* 4H-SiC (space group #186), O–P complex (O_i–P_Si), 4H structure, charge state -1, at the silicon site coordinated by 4 carbon atoms at 1.88 to 1.89 Å: r2SCAN meta-GGA (remark: such values missed their lab check) C 1s BE(defective) − BE(pristine), initial state only, 2-atom mean for the lower-valued of 2 kinds of site at 1.9 Å from the defect centre -0.17 eV, C 1s BE(defective) − BE(pristine), initial state only, single atom, higher-valued of 2 kinds of site at 1.9 Å from the defect centre -0.13 eV, Si 2p core-electron binding energy shift ΔCEBE referenced to defect-free bulk (initial-state model, mean of 3 atoms at a distance of 2.3 Å from the defect centre) -0.26 eV, C 1s initial-state CLS (binding-energy scale, perfect-crystal reference) of one atom at a distance of 2.8 Å from the defect centre 0.11 eV, C 1s core-electron binding energy shift ΔCEBE referenced to defect-free bulk (initial-state model, mean of 3 atoms at a distance of 2.9 Å from the defect centre) -0.98 eV, Si 2p core-electron binding energy shift ΔCEBE referenced to defect-free bulk (initial-state model, mean of 4 atoms at a distance of 3.3 Å from the defect centre) -0.36 eV